Calculated properties

V6Ga2C (I4/mmm), (101) surface, 8.8 Å film; DFT (r2SCAN); nearest-neighbor distance averaged over all atoms 2.149 angstrom; height difference between the highest and lowest nuclei in the film 7.499 angstrom; separation of the closest pair of atoms 1.900 angstrom
BaPdInSn2, slab cut parallel to the (100) plane, thickness t ≈ 10 Å (ordered-cell indices), Ga substitution at the outermost In sites; DFT-PBEsol; nearest-neighbor distance averaged over all atoms 2.803 angstrom; vertical distance between the top and bottom atoms 7.301 angstrom; nearest-neighbour distance from a substitution site to the rest of the slab 2.501 angstrom
BaYCo4P4(101) (P4/mmm, #123), film thickness 14.1 Å; DFT-PBEsol; nearest-neighbor distance averaged over all atoms 2.326 angstrom; height difference between the highest and lowest nuclei in the film 13.27 angstrom; separation of the closest pair of atoms 2.077 angstrom
Cd4ZnSeTe4(010) (Cm, #8), film thickness 6.7 Å; hybrid DFT (HSE06); nearest-neighbor distance averaged over all atoms 2.662 angstrom; height difference between the highest and lowest nuclei in the film 5.014 angstrom; separation of the closest pair of atoms 2.402 angstrom
Cu3Si2 (R-3m), (0001) surface, 9.8 Å film; DFT (r2SCAN); nearest-neighbor distance averaged over all atoms 2.467 angstrom; height difference between the highest and lowest nuclei in the film 7.812 angstrom; separation of the closest pair of atoms 2.449 angstrom
CsHg2GaSe4, slab cut parallel to the (001) plane, thickness t ≈ 9 Å (ordered-cell indices), Cu substitution at the outermost Hg sites; DFT-PBEsol; nearest-neighbor distance averaged over all atoms 2.519 angstrom; vertical distance between the top and bottom atoms 7.170 angstrom; nearest-neighbour distance from a substitution site to the rest of the slab 2.247 angstrom
Ta5Mo4Ni (P4/mmm), (110) surface, 4.5 Å film; DFT (r2SCAN); nearest-neighbor distance averaged over all atoms 2.573 angstrom; height difference between the highest and lowest nuclei in the film 2.149 angstrom; separation of the closest pair of atoms 2.477 angstrom
Zr4BTe4 (C2/m), (010) surface, 7.5 Å film; DFT-PBEsol; nearest-neighbor distance averaged over all atoms 2.527 angstrom; height difference between the highest and lowest nuclei in the film 6.341 angstrom; separation of the closest pair of atoms 2.278 angstrom
CrGe(10-10) (P6/mmm, #191), film thickness 10.0 Å; DFT (r2SCAN); nearest-neighbor distance averaged over all atoms 2.398 angstrom; height difference between the highest and lowest nuclei in the film 8.703 angstrom; separation of the closest pair of atoms 2.299 angstrom
Y2ZrAs3(100) (I4/mmm, #139), film thickness 8.0 Å; DFT (r2SCAN); nearest-neighbor distance averaged over all atoms 2.745 angstrom; height difference between the highest and lowest nuclei in the film 6.299 angstrom; separation of the closest pair of atoms 2.647 angstrom
ScInZnSe3 (Cmcm), (110) surface, 11.2 Å film; hybrid DFT (HSE06); nearest-neighbor distance averaged over all atoms 2.572 angstrom; height difference between the highest and lowest nuclei in the film 10.53 angstrom; separation of the closest pair of atoms 2.325 angstrom
InAl2AsSb2(010) (Imm2, #44), film thickness 12.9 Å; hybrid DFT (HSE06); nearest-neighbor distance averaged over all atoms 2.556 angstrom; height difference between the highest and lowest nuclei in the film 11.49 angstrom; separation of the closest pair of atoms 2.435 angstrom
Ni2Al5 (C2/c), (001) surface, 13.2 Å film; DFT-PBEsol; nearest-neighbor distance averaged over all atoms 2.391 angstrom; height difference between the highest and lowest nuclei in the film 11.87 angstrom; separation of the closest pair of atoms 2.273 angstrom
Zr2N2Se(10-11) (P63/mmc, #194), film thickness 12.2 Å; hybrid DFT (HSE06); nearest-neighbor distance averaged over all atoms 2.194 angstrom; height difference between the highest and lowest nuclei in the film 11.44 angstrom; separation of the closest pair of atoms 1.866 angstrom
Ba3AuAg3, (100) film, about 11 Å thick (on the ordered crystal's own axes), with Cu for the outermost Ag; DFT-PBEsol; nearest-neighbor distance averaged over all atoms 2.963 angstrom; vertical distance between the top and bottom atoms 9.593 angstrom; nearest-neighbour distance from a substitution site to the rest of the slab 2.559 angstrom
Sc4PdAg3(110) (P4/mmm, #123), film thickness 9.4 Å; DFT (r2SCAN); nearest-neighbor distance averaged over all atoms 2.806 angstrom; height difference between the highest and lowest nuclei in the film 7.301 angstrom; separation of the closest pair of atoms 2.666 angstrom